Computed values

Calculations on a freestanding sheet of ordered InSe0.5S0.5 with DFT-PBEsol yield a CBM effective mass of 0.21 m_0. Calculations on ordered Sn0.25Ge0.25Si0.5O2 [C2] with DFT (LDA) yield a CBM effective mass of 0.59 m_0. With DFT-PBE, we obtain for a freestanding sheet of ordered W0.25Mo0.75O3 (+2% biaxial strain in its plane) a CBM effective mass of 0.86 m_0. With rev-vdW-DF2, we obtain for Al2Ge4O11 [P-1] a CBM effective mass of 0.43 m_0. With WC, we obtain for ordered Hf0.25Zr0.25Ti0.5O2 [Pm] (+1.5% uniaxial strain along [010]) a CBM effective mass of 1.42 m_0. With PBE+U, we obtain for Ti2GeO6 [C2] a CBM effective mass of 1.85 m_0. With GLLB-SC, we obtain for a freestanding sheet of Bi2Te2S (+4% biaxial strain in its plane) a CBM effective mass of 0.11 m_0. With DFT-PBE, we obtain for RbK2Mn2F7 [I4/mmm] (+0.5% biaxial strain in the (001) plane) (remark: not the ground state) a CBM effective mass of 0.51 m_0.